First-principles data

1. Mo(CO)6 adsorbed on Ge(100)-(2×1), with one OH and one H on each dimer, and every OH on the same side of the row, coverage 0.78 per nm², intact: r2SCAN+rVV10 surface distortion energy 0.12 eV, adsorbate strain energy (distortion/interaction analysis) 0.03 eV, interaction energy of the deformed adsorbate and surface -0.75 eV, Ec^nl contribution to E_ads -0.43 eV
2. PH₃ adsorbed on GaN(0001) with 3/4 ML F (three F per four top Ga atoms), intact molecule, surface coverage 0.95 nm^-2: r2SCAN+rVV10 (remark: the slab has an unscreened polarization field; a bond of the surface opens) surface distortion energy 1.00 eV, adsorbate strain energy (distortion/interaction analysis) 0.32 eV, interaction energy of the deformed adsorbate and surface -3.11 eV, Ec^nl contribution to E_ads -0.17 eV, ΔZPVE upon adsorption 0.13 eV, maximum harmonic frequency of the adsorbate 2546 cm⁻¹
3. SiH2(NHtBu)2 adsorbed on Si(111), with one Cl on each top Si atom, intact molecule, surface coverage 0.65 nm^-2: r2SCAN+rVV10 surface distortion energy 0.00 eV, adsorbate strain energy (distortion/interaction analysis) 0.07 eV, interaction energy of the deformed adsorbate and surface -0.57 eV, Ec^nl contribution to E_ads -0.42 eV